DFT results

At the r2SCAN+rVV10 level, Y₄Ti₃NiO₁₂ (No. 2) (remark: not the ground state; doubtful: it includes the strain energy of another functional's geometry) shows a formation energy referenced to the Pnma phases of YTiO₃ and YNiO₃ of -94.20 meV/atom.